Simulation summary

Calculations on Sc3CoC4 (Immm) with DFT (r2SCAN) yield a max. atomic moment of 0.56 μ_B, a saturation magnetisation μ_0M_s of 0.00 T, an absolute spin polarisation at the Fermi level of 0.0 % and an energy of the lowest non-ferromagnetic order relative to the ferromagnetic state of -6 meV per magnetic atom.
With DFT (r2SCAN), we obtain for AcNiGe3 (I4mm) a V/N of 19.7 Å^3/atom.
With DFT (r2SCAN), we obtain for Pt2Cu2Zn (I4/mmm) an E_f of -0.33 eV per atom.
Calculations on SrPd3H2 (R-3m) with DFT (r2SCAN) yield an intrinsic resistivity at 300 K of 18.2 μΩ·cm.
Calculations on zinc-blende InSb (F-43m) (wavelength: 270, thickness: 10) with DFT (r2SCAN) yield a solar absorptance of a flat surface of 59 %, a luminous transmittance in daylight (10 nm film) of 31 %, a width of the hyperbolic energy window of 0.00 eV and a difference in reflectivity between polarization directions at a wavelength of 270 nm of 0 points.
With DFT (r2SCAN), we obtain for Ca3Ir(CN)3 (P63/m) an E_f of -0.75 eV per atom.
With HSE06 with spin-orbit coupling, we obtain for PbSn2I6 (R-3m) a HSE06 spin-splitting energy ΔE at the CBM of 0.000 meV, a HSE06 band gap including spin-orbit coupling of 1.86 eV, a VBM spin splitting (HSE06) of 0.000 meV, a Rashba spin-orbit coupling parameter at the bottom of the conduction band in HSE06 of 0.00 eV Å, an αR (VBM, HSE06) of 0.00 eV Å and a difference between the minimum direct gap and the fundamental gap (HSE06+SOC) of 0.00 eV.
Calculations on W2Se3S (P-6m2) with r2SCAN+D4, averaged at 300 K yield a ⟨mh*⟩ of 0.74 m_0.
With r2SCAN+rVV10, we obtain for stannite Cu2CdSiTe4 a V/N of 27.6 Å^3/atom.
With DFT-PBE, we obtain for Hg3PbBi4 (Im-3m) an E_f of 0.12 eV per atom.
Calculations on RhF3 (R-3c) with DFT (r2SCAN) yield a theoretical direct gap Eg^dir of 1.50 eV.
Calculations on CsBiSbF7 (P1) with hybrid DFT (HSE06) yield a theoretical bandgap energy of 5.40 eV.
Calculations on TaO2F (P4/mmm) with hybrid DFT (HSE06) yield a V/N of 15.1 Å^3/atom.
With PBEsol, quasi-harmonic to first order, we obtain for CaSc4P4 (I4/mmm) an average linear thermal expansion coefficient at room temperature (PBEsol) of 9.0 ppm/°C, a mean linear CTE (300–1000 K, PBEsol) of 9.9 ppm/°C, a Grüneisen γ (PBEsol, 300 K) of 1.14 and a PBEsol thermal pressure coefficient at room temperature of 2.06 MPa/K.
With DFT (r2SCAN), we obtain for CaZn4O5 (Cm) a theoretical direct gap Eg^dir of 1.68 eV.
Calculations on K2NbSbO6 (Fm-3m) with DFT-PBEsol yield a theoretical direct gap Eg^dir of 2.41 eV.
With r2SCAN+rVV10, averaged at 300 K, we obtain for SrMg5Sb2As2 (P-3m1) a ⟨mh*⟩ of 1.11 m_0.
With r2SCAN+rVV10, we obtain for KVO3 (P4mm) (remark: without LO-TO splitting) a top zone-centre optical mode of 937 cm⁻¹.
Calculations on Tl4I3Br (Im-3m) with r2SCAN+rVV10 yield an electron effective mass of 0.36 m_0.
Calculations on Th2PdC2 (I4/mmm) with anisotropic Eliashberg theory in PBEsol, with spin-orbit coupling yield an anisotropic Migdal–Eliashberg critical temperature Tc with spin–orbit coupling (SOC) of 0.2 K.
With DFT (r2SCAN), we obtain for ThOsI (P-3m1) a V/N of 32.4 Å^3/atom.
With r2SCAN+rVV10, we obtain for Tl2SeO3 (P321) a V/N of 20.0 Å^3/atom.
Calculations on Rb2TlSbBr6 (Fm-3m) with DFT (r2SCAN) yield an electron effective mass of 0.31 m_0.
With r2SCAN, averaged at 300 K, we obtain for cristobalite-type BAsO4 a ⟨mh*⟩ of 3.08 m_0.
Calculations on Li2BiO2(OH) (P21/m) with r2SCAN+D4 yield a V/N of 11.6 Å^3/atom.
Calculations on RuBe2 (Fd-3m) with DFT (r2SCAN) yield an E_f of -0.36 eV per atom.
With hybrid DFT (HSE06), we obtain for InAlSiO4 (P63) a net magnetic moment μ of 0.00 μB/atom.
Calculations on AgHf4N3 (R-3m) with DFT (r2SCAN) yield a shear modulus G of 110.4 GPa and an elastic modulus (E) of 279 GPa.
With PBEsol, at 300 K with vibrations, we obtain for Yb2TlGe2 (P4/mbm) a mean atomic volume at room temperature from the PBEsol functional with lattice vibrations of 23.16 Å^3/atom.
Calculations on Ba2IrNbO6 (Fm-3m) with derived from perturbation theory for the dielectric response (r2SCAN) yield a largest principal refractive index of 2.62 and a largest principal component of the Born dynamical charge on niobium of 8.85 e.
With r2SCAN with the coupling to phonons, we obtain for ZrGe2 (Cmcm) an electronic specific heat coefficient γ calculated with r2SCAN of 2.33 mJ/(mol K²).
Calculations on LiPaN2 (I41/amd) with DFT (r2SCAN) (remark: without LO-TO splitting) yield a top zone-centre optical mode of 522 cm⁻¹.